transition-state theory on r2SCAN+rVV10 gives the reaction Ru(EtCp)2 → C14H17Ru* + H* (by C-H scission; Ru(EtCp)2 = bis(ethylcyclopentadienyl)ruthenium) at a full inhibitor layer of butylamine (bound by BuNH2 → C4H10N* + ½ H2; 2.5 per nm²) on pristine Ru(0001) (1.57 nm² cell, gas at 10 Pa) (remark: not checked against measurements; an unconfirmed saddle; assumes that the H is carried off; with estimated vibrations) a log10 of the net rate per site in s⁻¹ at 150 °C, for this reaction in the absence of competing ones of -0.2, a log10 of the net rate per site in s⁻¹ at 250 °C, for this reaction in the absence of competing ones of -0.5 and a log10 of the net rate per site in s⁻¹ at 350 °C, for this reaction in the absence of competing ones of -0.6.
transition-state theory on ωB97M-V//r2SCAN+rVV10 gives the reaction O-H* + HfCpCl3 → O-HfCl3* + CpH (HfCpCl3 = trichloro(cyclopentadienyl)hafnium) on β-phase Si₃N₄(0001) covered by 6.0 OH and 6.0 NH per nm² (1.50 nm² cell, gas at 10 Pa) (remark: r2SCAN+rVV10 missed its lab check on sticking probabilities; includes a surface proton's move; the slab has a lower form; with estimated vibrations) a log10 of the net rate per site in s⁻¹ at 150 °C, for this reaction in the absence of competing ones of -9.4, a log10 of the net rate per site in s⁻¹ at 250 °C, for this reaction in the absence of competing ones of -7.7, a log10 of the net rate per site in s⁻¹ at 350 °C, for this reaction in the absence of competing ones of -6.8 and a log10 of the net rate per site in s⁻¹ at 450 °C, for this reaction in the absence of competing ones of -6.0.